With r²SCAN, we obtain for an O atom (bonded to 4 In; 2.58 Å from the defect) at interstitial H (charge +1; as a hydroxyl; nearest metals In at 2.4 Å, In at 2.7 Å, Zn at 2.8 Å, Ga at 2.8 Å and In at 2.9 Å) in a-InGaZnO4 (remark: such values missed their lab check; a learned potential made the glass) a ¹⁷O quadrupolar coupling constant C_Q of -2.13 MHz and an EFG asymmetry parameter η of 0.43.
With RPBE//r²SCAN+rVV10, we obtain for the etch step (*O)SiF3 + HF(g) → *OH + SiF4(g) (HF breaking the last Si-O back bond; once the site has reacted with 1 HF) on non-crystalline SiO2 bearing 4.1 fluorine atoms per nm² (Si site with initial Si-F bond lengths of 1.56, 1.57 and 1.57 Å and Si-O of 1.61 Å, cleavage of the 1.61 Å bond, 1.45 nm² surface cell) (remark: r2SCAN+rVV10 missed its lab check on barriers; one patch of a glass that a learned potential made; one site of one small amorphous model; the surface is metastable, as it has a lower form) a barrier height ΔE‡ above the adsorbed pre-reaction complex of 1.17 eV, a transition-state energy relative to the separated reactants of 1.14 eV and a transition-state energy relative to the adsorbed products of 1.36 eV.